an intermediate of the gas-phase ligand exchange GaF3 + AlCl3 → GaClF2 + AlCl2F, singlet, with both the old and the new bonds | ωB97M-V//ωB97X-D3(BJ) (remark: not checked against measurements) | H − H(separated reactants) at 298 K -184.2 kJ mol⁻¹
CaPtCd (space group Pnma), r2SCAN structure, axes b < a < c | HSE06 | v$_F$ (Fermi-surface average) 8.30 ×10⁵ m/s
tetragonal ZrAl$_3$ (space group I4/mmm, #139), carbon displaced off-center from the aluminum lattice site, Wyckoff position 4e (Al), D0_23 phase | r2SCAN + defect scattering theory (remark: not checked against measurements) | average residual resistivity per at.% over crystal directions, dilute limit 19.5 μΩ cm per at.% | specific residual resistivity along the a axis (dilute limit) 14.3 μΩ cm per at.% | dilute-limit defect resistivity per at.% for current along c 29.7 μΩ cm per at.%
SiH$_4$ on chlorinated monoclinic HfO$_2$($\bar{1}$11) with 2.3 terminal and 6.9 bridging Cl per nm², undissociated, 0.76 molecules/nm² | r2SCAN+rVV10 | total Bader charge summed over the adsorbate atoms, net of nuclear charge 0.01 e | change in vacuum level on adsorption -0.02 eV
single Sb-for-Mo substitution 3.1 Å under the terminating Si plane of tetragonal MoSi$_2$(112) | rev-vdW-DF2 (remark: this method missed its lab check on pure metals; metastable, as a structure with a displaced host atom lies lower) | substitution energy E$_{sub}$ with SbH$_3$ gas minus 3/2 H$_2$ as the Sb reservoir and solid Mo as the Mo reservoir 2.94 eV | segregation energy ΔE$_{seg}$ referenced to a like site 5.0 Å beneath the surface (negative values favour this site) -1.04 eV
Si vacancy near the interface of SiO2 on Si(001) under 1.5% biaxial tension, site with 4 bonded Si neighbours, 7.6 Å into Si from interface 1 | TASK (remark: one site in one model; shallow levels aren't counted) | stable charge state q for E$_F$ = E$_V$ (Si) 0.00 e | equilibrium defect charge for the Fermi level at E$_C$ of Si -1 e
cubic PdSc$_2$ (space group Fd$\bar{3}$m, #227), DFT-r2SCAN optimised crystal structure | LAK + Boltzmann transport with a constant relaxation time (remark: the same calculation in r2SCAN missed its lab check on Hall coefficients for a constant mean free path; it has a gap, or nearly one, in some functional, so may be no metal) | low-field ordinary Hall constant at 295 K (positive if hole-like) 0.458 ×10⁻¹⁰ m³/C
a-SiO$_2$ with F coverage of 4.1 nm⁻², C atom (in C4H8O; bonded to H, O and C, and to O of the surface) of reacted butanal (inserted into a surface Si-O bond), coverage 0.69 × 10¹⁴ cm⁻² | HSE06 ΔSCF on r2SCAN+rVV10 geometries (remark: not checked against measurements; one small patch, and a learned potential made the glass; the surface is metastable, as it has a lower form; other products may be lower) | core-level C 1s binding-energy shift (relative to C bonded to H, O and C in gaseous butanal) 0.55 eV
GaMe3 adsorbed on amorphous InGaZnO4 with 6.9 OH per nm², coverage 0.86 per nm², intact | r2SCAN+rVV10 (remark: one small patch, and a learned potential made the glass; the surface is metastable, as it has a lower form; at best metastable, as a reacted form is lower in r2SCAN+rVV10) | slab deformation energy 0.17 eV | adsorbate contribution to the deformation energy 0.22 eV | ΔE$_{int}$ of the deformed adsorbate and slab -1.70 eV | nonlocal correlation contribution to the adsorption energy (dispersion) -0.30 eV
Ag grain boundary diffusion along the Σ9 (221)[1$\bar{1}$0] symmetric tilt boundary in fcc Au | r²SCAN (remark: this method missed its lab check; may depend on the cell's width) | E$_m$ of the Ag interstitial/interstitialcy along [1$\bar{1}$0] 0.45 eV
bare Mo(110), reaction [C4H10O3P]* + Mo(PhEt)2 → [C4H10O3P]Mo(PhEt)* + PhEt (Mo(PhEt)2 = bis(ethylbenzene)molybdenum) at a full inhibitor layer of butylphosphonic acid (bound by BuPO3H2 → PC4H10O3* + ½ H2; 5.9 per nm²), less one molecule per cell,, 1.54 nm² cell | optB88-vdW//r2SCAN+rVV10 (remark: not checked against measurements; from a constrained structure, not a true saddle; its electronic state is in doubt; the reference layer relaxed to a lower form) | apparent activation energy relative to the separated reactants 4.54 eV | barrier height measured from the adsorbed state 5.31 eV
CoCl + Br⁺ + 2e⁻ channel in the electron ionization of gas-phase CoClBr | B2GP-PLYP-D3(BJ)//ωB97X-D3(BJ) (remark: not checked against measurements; spin-contaminated; an electronic state is unsure) | thermodynamic threshold (T = 0 K) 15.70 eV